the gas-phase insertion Ti(CH3)Cl3 + SiF2 → Ti(SiClF2)(CH3)Cl2; CCSD(T)//ωB97X-D3(BJ) (remark: the same calculation in ωB97M-V missed its lab check on activation energies; its basis overbinds saddles with such heavy atoms, so the barrier is probably too low); ΔH‡(298 K) relative to separated reactants on the singlet surface: -0.3 kJ mol⁻¹